Calculated properties

PET-OMat-S (machine-learned potential) run on orthorhombic Zr3HfO8 in C222, orthorhombic finished: shear modulus (Hill average) = 45.41 GPa, Young's modulus (Hill average) = 125.4 GPa, Poisson's ratio (Hill average) = 0.381, longitudinal speed of sound in a polycrystal = 6.524 km/s, transverse speed of sound in a polycrystal = 2.862 km/s, elastic Debye temperature = 394.7 K
PBEsol run on tetragonal Hg2SSe in P-4m2, tetragonal finished: shear modulus (Hill average) = 14.30 GPa, Young's modulus (Hill average) = 39.50 GPa, elastic constant C11 = 81.05 GPa, elastic constant C12 = 35.03 GPa, elastic constant C13 = 50.22 GPa, elastic constant C33 = 65.87 GPa
CHGNet 0.3.0 (machine-learned potential) run on wurtzite InP in P63mc finished: shear modulus (Hill average) = 11.61 GPa, Young's modulus (Hill average) = 31.73 GPa, elastic constant C11 = 54.34 GPa, elastic constant C12 = 35.76 GPa, elastic constant C13 = 30.34 GPa, elastic constant C33 = 57.03 GPa; vs measured: InP (zincblende, F-43m): shear modulus 36.5 GPa (isotropic polycrystal average), Young's modulus 93.8 GPa (isotropic polycrystal average)
MACE-MPA-0+D3(BJ) (machine-learned potential) run on monoclinic PtZrS4 in P2/m, monoclinic finished: shear modulus (Hill average) = 21.47 GPa, Young's modulus (Hill average) = 56.45 GPa, Poisson's ratio (Hill average) = 0.314
MACE-MPA-0+D3(BJ) (machine-learned potential) run on monoclinic HfSiN2O in Cc, monoclinic finished: shear modulus (Hill average) = 50.93 GPa, Young's modulus (Hill average) = 128.1 GPa, Poisson's ratio (Hill average) = 0.258, longitudinal speed of sound in a polycrystal = 5.285 km/s, transverse speed of sound in a polycrystal = 3.019 km/s, elastic Debye temperature = 406.0 K
PET-OMat-S (machine-learned potential) run on tetragonal NiRbTlF4 in I4mm, tetragonal finished: shear modulus (Hill average) = 15.76 GPa, Young's modulus (Hill average) = 41.31 GPa, elastic constant C11 = 80.12 GPa, elastic constant C12 = 27.07 GPa, elastic constant C13 = 19.65 GPa, elastic constant C33 = 46.93 GPa
MACE-MPA-0 (machine-learned potential) run on tetragonal Ag4Ni3 in I4/mmm, tetragonal finished: shear modulus (Hill average) = 40.36 GPa, Young's modulus (Hill average) = 107.7 GPa, elastic constant C11 = 168.0 GPa, elastic constant C12 = 58.29 GPa, elastic constant C13 = 97.22 GPa, elastic constant C33 = 133.6 GPa
PBEsol run on trigonal HgCdMgSe3 in P3m1, trigonal finished: shear modulus (Hill average) = 14.74 GPa, Young's modulus (Hill average) = 40.25 GPa, elastic constant C11 = 75.90 GPa, elastic constant C12 = 41.17 GPa, elastic constant C13 = 34.83 GPa